First-principles data

the gas-phase protolysis SiH2I2 + (CH3)2NNH2 → SiH2INHN(CH3)2 + HI by CCSD(T)//ωB97X-D3(BJ) -> ΔH of reaction at 298 K 7.0 kJ/mol
gas-phase ligand exchange Nb((CH3)3CN)(N(CH3)2)3 + SiH(CH3)3 → NbH((CH3)3CN)(N(CH3)2)2 + Si(CH3)3(N(CH3)2) by ωB97M-V//ωB97X-D3(BJ) (remark: not checked against measurements) -> ΔH of reaction at 298 K 26.0 kJ/mol, free enthalpy of reaction ΔrG at 100 °C and 1 bar 13.4 kJ/mol, free enthalpy of reaction ΔrG at 200 °C and 1 bar 10.0 kJ/mol, free enthalpy of reaction ΔrG at 300 °C and 1 bar 6.6 kJ/mol, free enthalpy of reaction ΔrG at 400 °C and 1 bar 3.1 kJ/mol
homogeneous gas-phase addition reaction Nb((CH3)3CN)(N(CH3)2)3 + BH3 → NbH(BH2NC(CH3)3)(N(CH3)2)3 by PW6B95-D3(BJ)//ωB97X-D3(BJ) (remark: not checked against measurements; a species has a lower, rearranged form) -> ΔH of reaction at 298 K -120.3 kJ/mol
gas-phase oxidative-addition pathway from Ru(CH2CHCH2)2 + SiH2Cl2 to Ru(CH2CHCH2)2(SiH2Cl)Cl by r2SCAN-D4//ωB97X-D3(BJ) (remark: the same calculation in ωB97M-V missed its lab check on transition metals' reaction enthalpies; a species has a lower, rearranged form) -> ΔH of reaction at 298 K -122.5 kJ/mol
the gas-phase protolysis TaClI4 + HCl → TaCl2I3 + HI by PBE0-D3(BJ)//ωB97X-D3(BJ) (remark: the same calculation in ωB97M-V missed its lab check on transition metals' reaction enthalpies) -> ΔH of reaction at 298 K -13.9 kJ/mol
gas-phase ligand exchange between RuCl4 and Si2H6 to form RuHCl3 and SiH3SiH2Cl by CCSD(T)//ωB97X-D3(BJ) (remark: not checked against measurements; a ground state's spin is unsure) -> ΔH of reaction at 298 K -75.4 kJ/mol
gas-phase ligand exchange between B(CH2CH3)(CH3)2 and Zn(C2H5)2 to form B(CH2CH3)2(CH3) and Zn(C2H5)(CH3) by PW6B95-D3(BJ)//ωB97X-D3(BJ) (remark: not checked against measurements) -> ΔH of reaction at 298 K -11.7 kJ/mol
reaction of HfH2I2 with H2 to form HfH3I and HI in the gas phase by r2SCAN-D4//ωB97X-D3(BJ) (remark: the same calculation in ωB97M-V missed its lab check on transition metals' reaction enthalpies) -> ΔH of reaction at 298 K 197.5 kJ/mol
gas-phase reaction Al(CH3CH(CH3)O)(CH3)2 + B(OH)(OSiH3)2 → Al(OB(OSiH3)2)(CH3)2 + CH3CH(CH3)OH, second reactant: a molecular model of boron's hydroxyl; surface modeled: silica by PBE0-D3(BJ)//ωB97X-D3(BJ) (remark: not checked against measurements; the new group bends back onto the metal, which a surface may not allow) -> ΔH of reaction at 298 K -29.0 kJ/mol
gas-phase protolysis of the molybdenum complex Mo(N(CH3)2)4 by HI to give Mo(N(CH3)2)3I + HN(CH3)2 by r2SCAN-D4//ωB97X-D3(BJ) (remark: the same calculation in ωB97M-V missed its lab check on transition metals' reaction enthalpies) -> ΔH of reaction at 298 K -71.9 kJ/mol
reaction of MoO(NH2)Cl3 with NH3 to form MoO(NH2)2Cl2 and HCl in the gas phase by PBE0-D3(BJ)//ωB97X-D3(BJ) (remark: the same calculation in ωB97M-V missed its lab check on transition metals' reaction enthalpies) -> ΔH of reaction at 298 K 20.0 kJ/mol
gas-phase ligand exchange between WBr5 and Al(C2H5)3 to form W(C2H5)Br4 and Al(C2H5)2Br by r2SCAN-D4//ωB97X-D3(BJ) (remark: not checked against measurements; strong spin-orbit coupling is left out) -> ΔH of reaction at 298 K -87.5 kJ/mol
gas-phase oxidative-addition pathway from PtCl2(CO) + SiHCl3 to PtH(SiCl3)Cl2(CO) by PW6B95-D3(BJ)//ωB97X-D3(BJ) (remark: the same calculation in ωB97M-V missed its lab check on transition metals' reaction enthalpies; a species has a lower, rearranged form) -> ΔH of reaction at 298 K -107.3 kJ/mol
gas-phase ligand exchange Ir(CH2CHCHCH2)Cp + Al(CH3)3 → Ir(CH2CHCHCH2)(CH3) + Al(CH3)2Cp by CCSD(T)//ωB97X-D3(BJ) (remark: not checked against measurements) -> ΔH of reaction at 298 K 195.9 kJ/mol
vapor-phase exchange reaction of MoBr4 with SiH3N(CH3)2 yielding Mo(N(CH3)2)Br3 and SiH3Br by PW6B95-D3(BJ)//ωB97X-D3(BJ) (remark: not checked against measurements) -> ΔH of reaction at 298 K -17.9 kJ/mol
gas-phase reaction Ru(C2H5)Cp(CO)2 + Si(OH)3(Si(OH)3) → Ru(Si(OH)3)(C2H5)(CO)2 + Si(OH)3(cyclo[CHCHCHCHCH]), second reactant: a molecular model of an oxygen vacancy, which is an Si-Si bond; surface modeled: silica by r2SCAN-D4//ωB97X-D3(BJ) (ωB97X-V for some structures) (remark: not checked against measurements) -> ΔH of reaction at 298 K 66.2 kJ/mol
gas-phase protolysis Al(CH3CH(CH3)O)(CH3)2 + CH3C(O)OH → Al(CH3C(O)O)(CH3)2 + CH3CH(CH3)OH by ωB97M-V//ωB97X-D3(BJ) -> ΔH of reaction at 298 K -75.0 kJ/mol, free enthalpy of reaction ΔrG at 100 °C and 1 bar -66.8 kJ/mol, free enthalpy of reaction ΔrG at 200 °C and 1 bar -65.5 kJ/mol, free enthalpy of reaction ΔrG at 300 °C and 1 bar -64.4 kJ/mol, free enthalpy of reaction ΔrG at 400 °C and 1 bar -63.4 kJ/mol
gas-phase oxidative-addition pathway from Rh(CH2CHCH2)(CO)2 + CH3OH to RhH(CH2CHCH2)(CH3O)(CO)2 by PBE0-D3(BJ)//ωB97X-D3(BJ) (remark: the same calculation in ωB97M-V missed its lab check on transition metals' reaction enthalpies; the path may end in a higher isomer of the product) -> ΔH of reaction at 298 K 94.1 kJ/mol
reaction of GaH2(CH3) with H2 to form GaH3 and CH4 in the gas phase by ωB97M-V//ωB97X-D3(BJ) -> ΔH of reaction at 298 K -25.4 kJ/mol, free enthalpy of reaction ΔrG at 100 °C and 1 bar -23.3 kJ/mol, free enthalpy of reaction ΔrG at 200 °C and 1 bar -22.6 kJ/mol, free enthalpy of reaction ΔrG at 300 °C and 1 bar -21.5 kJ/mol, free enthalpy of reaction ΔrG at 400 °C and 1 bar -20.2 kJ/mol
the gas-phase protolysis TaH3Cp2 + HCOOH → TaH2(HCOO)Cp2 + H2 by r2SCAN-D4//ωB97X-D3(BJ) (remark: the same calculation in ωB97M-V missed its lab check on transition metals' reaction enthalpies) -> ΔH of reaction at 298 K -59.1 kJ/mol
protolysis reaction RuF5(g) + HN(CH3)2(g) → Ru(N(CH3)2)F4(g) + HF(g) by ωB97M-V//ωB97X-D3(BJ) (remark: this method missed its lab check on transition metals' reaction enthalpies) -> ΔH of reaction at 298 K -154.0 kJ/mol, free enthalpy of reaction ΔrG at 100 °C and 1 bar -141.8 kJ/mol, free enthalpy of reaction ΔrG at 200 °C and 1 bar -138.0 kJ/mol, free enthalpy of reaction ΔrG at 300 °C and 1 bar -134.4 kJ/mol, free enthalpy of reaction ΔrG at 400 °C and 1 bar -130.9 kJ/mol
gas-phase ligand exchange between WH3F3 and AlH3 to form WH4F2 and AlH2F by r2SCAN-D4//ωB97X-D3(BJ) (remark: not checked against measurements) -> ΔH of reaction at 298 K -59.9 kJ/mol
gas-phase ligand exchange between MoO2Cl2 and Ga(CH3)3 to form MoO2(CH3)Cl and Ga(CH3)2Cl by PW6B95-D3(BJ)//ωB97X-D3(BJ) (remark: not checked against measurements) -> ΔH of reaction at 298 K -31.0 kJ/mol
gas-phase abstraction Co(Me-amd)2 + H → Co(CH3NC(CH2)NCH3)(Me-amd) + H2, Me-amd: N,N'-dimethylacetamidinate by r2SCAN-D4//ωB97X-D3(BJ) (remark: the same calculation in ωB97M-V missed its lab check on transition metals' reaction enthalpies; a ground state's spin is unsure) -> ΔH of reaction at 298 K -42.1 kJ/mol